Si2CN4 (space group Aea2, #41) ((001) in-plane biaxial strain of +3.6%) was studied in PBE+D3(BJ), where its electron effective mass equals 1.03 mₑ.
Within DFT (PBEsol), Cs2SnF6 (cesium hexafluorostannate) (space group Fm-3m, #225) is found to have an E_form of -2.77 eV per atom.
GeSi2O6 (space group C2) (-0.75% biaxial strain in the (001) plane) was studied in PET-OMat-S (machine-learned potential), where its mean atomic volume equals 13.5 Å3/atom.
MnRh2In5 (space group P-1, #2) was studied in DFT (PBE), where its a equals 5.584 Å, its lattice constant b equals 7.121 Å and its length of lattice vector c equals 8.637 Å.
Within SevenNet-l3i5 (machine-learned potential), Nb2Al3C4 (space group P63/mmc) is found to have a K0 of 213 GPa.
Within PW91, rock salt lithium chloride (space group Fm-3m, #225) (P = 3 GPa) (remark: doubtful) is found to have a reciprocal of the direction-averaged inverse hole effective mass of 1.087 mₑ.
Within DFT (LDA), CoAgCu2 (space group P4/mmm) (at 5 GPa) is found to have a net magnetization of 0.37 Bohr magnetons per atom.
YScTa2O8 (space group P2, #3) ((001) in-plane biaxial strain of +0.5%) was studied in GW (G0W0 from PBE), where its computed band gap equals 5.91 eV.